Crystal & Functional & Remark & Result \\
\hline
isolated Sc atom on defective free-standing ML GaS (one V_S, upper face) & HSE06+rVV10 on r2SCAN+rVV10 geometries & not checked against measurements; a trap on the path costs more to leave; from below, a trap on the path costs more to leave; leaving the opening costs more & barrier to pass through the sheet from where it lands (from above) 1.54 eV; barrier to pass through the sheet from where it lands (from below) 0.84 eV \\
lone Mn atom on a substrate-free pristine 1T-SnS$_{2}$ single layer & RPBE on r2SCAN+rVV10 geometries & not checked against measurements; assumes that the spin changes freely & barrier to pass through the sheet from where it lands 2.27 eV \\
isolated Sn atom on substrate-free 1T-SnS$_{2}$ single layer with a cross-layer S vacancy pair on nearest-neighbour top and bottom sites & RPBE on r2SCAN+rVV10 geometries & not checked against measurements; a trap on the path costs more to leave & barrier to pass through the sheet from where it lands 1.01 eV \\
single K atom on unsupported 1H-phase WS$_{2}$ monolayer with one W atom removed & rev-vdW-DF2 on r2SCAN+rVV10 geometries & not checked against measurements & barrier to pass through the sheet from where it lands 2.94 eV \\
In adatom on free-standing O-doped 1H-TaS$_{2}$ monolayer (one upper-face S replaced by O) & r2SCAN+rVV10 on rev-vdW-DF2 geometries & not checked against measurements; noisy, as this method makes the sheet falsely magnetic & barrier to pass through the sheet from where it lands (from above) 5.22 eV; barrier to pass through the sheet from where it lands (from below) 5.06 eV \\
single Ta atom on freestanding pristine monolayer MoS$_{2}$ in the 1H phase & HSE06+rVV10 on r2SCAN+rVV10 geometries & not checked against measurements; a trap on the path costs more to leave & barrier to pass through the sheet from where it lands 1.46 eV \\
lone Ni atom on a substrate-free pristine 1T-ZrS$_{2}$ single layer & r2SCAN+rVV10 & not checked against measurements & barrier to pass through the sheet from where it lands 2.54 eV \\
one Sr atom on free-standing graphene with a divacancy whose 4 rim atoms are replaced by O & HSE06+rVV10 on r2SCAN+rVV10 geometries & not checked against measurements; the highest hop lies on one face, not in the crossing & barrier to pass through the sheet from where it lands 1.52 eV \\
one Fe atom on free-standing graphene with a single C vacancy whose 3 rim atoms are replaced by N & RPBE on r2SCAN+rVV10 geometries & not checked against measurements; leaving the opening costs more & barrier to pass through the sheet from where it lands 1.77 eV \\
Sn adatom on a free-standing 1H-WS$_{2}$ monolayer with a nearest-neighbour S divacancy in the top layer & HSE06+rVV10 on r2SCAN+rVV10 geometries & not checked against measurements; assumes that the spin changes freely & barrier to pass through the sheet from where it lands (from above) 5.94 eV; barrier to pass through the sheet from where it lands (from below) 3.94 eV \\
one Mn atom on free-standing monolayer 1T-TiS2 with two S vacancies, one in each face and as close as they can be & RPBE on r2SCAN+rVV10 geometries & not checked against measurements; the empty opening is metastable & barrier to pass through the sheet from where it lands 0.90 eV \\
one Ag atom on free-standing monolayer 1H-WSe2 with one W vacancy & rev-vdW-DF2 on r2SCAN+rVV10 geometries & not checked against measurements; leaving the opening costs more & barrier to pass through the sheet from where it lands (from above) 0.03 eV; barrier to pass through the sheet from where it lands (from below) 0.03 eV \\
one Na atom on free-standing monolayer 1H-MoS2 with a vacancy of one Mo and all its six S neighbours & r2SCAN+rVV10 & not checked against measurements; the empty opening is metastable; leaving the opening costs more & barrier to pass through the sheet from where it lands 0.51 eV \\
one Li atom on a free-standing 1H-MoS$_{2}$ monolayer with an S tetravacancy, two adjacent sites vacant in both the top and bottom faces & rev-vdW-DF2 on r2SCAN+rVV10 geometries & not checked against measurements & barrier to pass through the sheet from where it lands 2.52 eV \\
single Ag atom on unsupported 1H-phase WS$_{2}$ monolayer with one W atom removed & HSE06+rVV10 on r2SCAN+rVV10 geometries & not checked against measurements; leaving the opening costs more & barrier to pass through the sheet from where it lands 0.01 eV \\
Sn adatom on a free-standing 1H-MoS$_{2}$ monolayer with a nearest-neighbour S divacancy in the top layer & HSE06+rVV10 on r2SCAN+rVV10 geometries & not checked against measurements; assumes that the spin changes freely & barrier to pass through the sheet from where it lands (from above) 5.35 eV; barrier to pass through the sheet from where it lands (from below) 3.79 eV \\
isolated Ni atom on substrate-free 1T-HfSe$_{2}$ single layer with a cross-layer Se vacancy pair on nearest-neighbour top and bottom sites & HSE06+rVV10 on r2SCAN+rVV10 geometries & not checked against measurements; the empty opening is metastable & barrier to pass through the sheet from where it lands 1.20 eV \\
single Mo atom on unsupported pristine single-layer graphene at 4% equibiaxial tensile strain & rev-vdW-DF2 on r2SCAN+rVV10 geometries & not checked against measurements; assumes that the spin changes freely & barrier to pass through the sheet from where it lands 4.26 eV \\
one Pd atom on substrate-free monolayer 1H-MoS$_{2}$ with a Mo-centred vacancy including three of its first-shell S atoms (cut from the top face) & RPBE on r2SCAN+rVV10 geometries & not checked against measurements; assumes that the spin changes freely; leaving the opening costs more & barrier to pass through the sheet from where it lands (from above) 0.76 eV; barrier to pass through the sheet from where it lands (from below) 0.04 eV \\
isolated Mo adatom on free-standing 1H-phase monolayer MoS$_{2}$ with one S vacancy in the top surface, strained biaxially by +2% (tensile) & r2SCAN+rVV10 & not checked against measurements; the top is a crossing of two electronic states & barrier to pass through the sheet from where it lands (from above) 2.81 eV; barrier to pass through the sheet from where it lands (from below) 0.86 eV \\
single Re adatom on suspended graphene containing a H-passivated divacancy, one H on each of its 4 edge atoms & r2SCAN+rVV10 & not checked against measurements; a trap on the path costs more to leave; the highest hop lies on one face, not in the crossing; assumes that the spin changes freely; leaving the opening costs more & barrier to pass through the sheet from where it lands 0.36 eV \\
one Ir atom on free-standing monolayer 1H-MoSe2 with two Se vacancies, one in each face and as close as they can be & rev-vdW-DF2 on r2SCAN+rVV10 geometries & not checked against measurements; leaving the opening costs more & barrier to pass through the sheet from where it lands 0.50 eV \\
isolated Ta atom on substrate-free 1T-HfSe$_{2}$ single layer with a cross-layer Se vacancy pair on nearest-neighbour top and bottom sites & RPBE on r2SCAN+rVV10 geometries & not checked against measurements; the empty opening is metastable & barrier to pass through the sheet from where it lands 1.38 eV \\
one Al atom on free-standing graphene with a 21.8° tilt boundary of pentagons and heptagons & rev-vdW-DF2 on r2SCAN+rVV10 geometries & not checked against measurements & barrier to pass through the sheet from where it lands 5.38 eV \\
single W atom on unsupported 1H-phase MoTe$_{2}$ monolayer with one Mo atom removed & r2SCAN+rVV10 & not checked against measurements; a trap on the path costs more to leave; leaving the opening costs more & barrier to pass through the sheet from where it lands 0.12 eV \\
one manganese atom on a suspended hexagonal BN single layer containing a double vacancy & HSE06+rVV10 on r2SCAN+rVV10 geometries & not checked against measurements; leaving the opening costs more & barrier to pass through the sheet from where it lands 0.04 eV \\
one Ca atom on free-standing monolayer 1H-WS2 with two neighbouring empty S columns & HSE06+rVV10 on r2SCAN+rVV10 geometries & not checked against measurements; assumes that the spin changes freely & barrier to pass through the sheet from where it lands 4.06 eV \\
one Ir adatom on free-standing monolayer h-BN with a four-atom hole (one N and its three neighbours) whose 6 rim atoms are replaced by O & RPBE on r2SCAN+rVV10 geometries & not checked against measurements; assumes that the spin changes freely & barrier to pass through the sheet from where it lands 1.09 eV \\
isolated Li atom on unsupported graphene with a carbon divacancy & rev-vdW-DF2 on r2SCAN+rVV10 geometries & not checked against measurements & barrier to pass through the sheet from where it lands 1.43 eV \\
Cr/1H-TaS$_{2}$ monolayer with one upper-face S monovacancy (one Cr atom, no substrate) & r2SCAN+rVV10 on rev-vdW-DF2 geometries & not checked against measurements; a trap on the path costs more to leave; assumes that the spin changes freely; noisy, as this method makes the sheet falsely magnetic & barrier to pass through the sheet from where it lands (from above) 2.56 eV; barrier to pass through the sheet from where it lands (from below) 2.94 eV \\
free-standing monolayer 1H-MoS$_{2}$ at 2% biaxial tension with two S vacancies, one in each face and as close as possible, plus one adsorbed Ag atom & HSE06+rVV10 on r2SCAN+rVV10 geometries & not checked against measurements & barrier to pass through the sheet from where it lands 2.51 eV \\
one Fe atom on free-standing monolayer 1T-ZrS2 with two S vacancies, one in each face and as close as they can be & rev-vdW-DF2 on r2SCAN+rVV10 geometries & not checked against measurements; the empty opening is metastable; assumes that the spin changes freely & barrier to pass through the sheet from where it lands 1.17 eV \\